Computed values

With r2SCAN, we obtain for aluminum vanadate (I-4) a static εr of 4.5.